rev-vdW-DF2 gives the reaction SiH4* → SiH3* + H* on Mo(321) precovered with 10.8 F per nm² (1.11 nm² cell) (remark: the saddle has no imaginary mode on a rigid slab; the layer rearranges into a higher form than its reference, and a lower one may exist) a Si-H distance in the transition state (breaking bond) of 2.01 Å, a net Bader charge on the adsorbate in the transition state of -0.52 e and a zero-point correction to the forward barrier of -0.02 eV.
rev-vdW-DF2 gives the fragmentation of adsorbed SiH₂Cl₂ into adsorbed SiHCl₂ and one hydrogen adatom on the Si-terminated (112) face of tetragonal WSi₂ with silicon predeposited at an areal density of 14.5 atoms/nm² (1.24 nm² cell) (remark: the surface itself rearranges; the layer rearranges into a lower form than its reference; the search may have missed a lower arrangement of the layer) a Si-H distance in the transition state (breaking bond) of 1.61 Å, a magnitude of the transition state's imaginary frequency (rigid slab) of 69 cm-1, a net Bader charge on the adsorbate in the transition state of -0.29 e and a zero-point correction to the forward barrier of -0.06 eV.
rev-vdW-DF2 predicts that the elementary step SiH₂Cl₂* → SiHCl₂* + H* on the Si termination of Mo₃Si(110) at 7.4 nm⁻² Br precoverage (1.35 nm² cell) (remark: the saddle has no imaginary mode on a rigid slab; the layer rearranges into a higher form than its reference, and a lower one may exist) has a Si-H distance in the transition state (breaking bond) of 1.95 Å, a net Bader charge on the adsorbate in the transition state of -0.43 e and a zero-point correction to the forward barrier of -0.07 eV.
rev-vdW-DF2 gives the reaction SiH4* → SiH3* + H* on Si-terminated C54-TiSi2(111) precovered with 3.9 (Cp) per nm² (1.82 nm² cell) (remark: the layer has a lower arrangement that the search missed; the saddle has no imaginary mode on a rigid slab; the barrier may be too low, as DFT didn't follow the whole path) a Si-H distance in the transition state (breaking bond) of 2.53 Å, a net Bader charge on the adsorbate in the transition state of -0.97 e and a zero-point correction to the forward barrier of -0.03 eV.
rev-vdW-DF2 gives SiH₂I₂* dissociation to SiHI₂* + H* on the (111) face of Si-terminated CoSi₂ carrying 3.6 CO per nm² (1.12 nm² cell) a Si-H distance in the transition state (breaking bond) of 1.70 Å, a magnitude of the transition state's imaginary frequency (rigid slab) of 525 cm-1, a net Bader charge on the adsorbate in the transition state of -0.19 e and a zero-point correction to the forward barrier of -0.09 eV.
rev-vdW-DF2 gives the reaction SiHCl3* → SiCl3* + H* on Si-terminated tetragonal MoSi2(112) precovered with 4.0 N(CH3)2 per nm² (1.24 nm² cell) (remark: the barrier may be too low, as DFT didn't follow the whole path) a Si-H distance in the transition state (breaking bond) of 2.20 Å, a magnitude of the transition state's imaginary frequency (rigid slab) of 79 cm-1, a net Bader charge on the adsorbate in the transition state of -0.73 e and a zero-point correction to the forward barrier of -0.13 eV.
rev-vdW-DF2 predicts that the reaction Si2H6* + F* → SiH3SiH2* + HF* on Si-terminated IrSi(011) (axes b < a < c) precovered with 5.1 F per nm² (1.57 nm² cell) (remark: the barrier may be too high, as the path starts above the reactants' lowest state; the saddle has no imaginary mode on a rigid slab; DFT didn't follow the whole path) has a Si-H distance in the transition state (breaking bond) of 1.60 Å, a H-F distance in the transition state (forming bond) of 2.58 Å, a net Bader charge on the adsorbate in the transition state of -0.28 e and a zero-point correction to the forward barrier of -0.01 eV.
rev-vdW-DF2 gives the reaction Si3H8* → SiH3SiH2SiH2* + H* on Si-terminated NbSi2(10-12) precovered with 7.8 CH3 per nm² (1.53 nm² cell) (remark: the surface itself rearranges; may include a further rebuilding of the surface; getting through the layer probably has a higher barrier) a Si-H distance in the transition state (breaking bond) of 2.05 Å, a magnitude of the transition state's imaginary frequency (rigid slab) of 316 cm-1, a net Bader charge on the adsorbate in the transition state of -0.62 e and a zero-point correction to the forward barrier of -0.06 eV.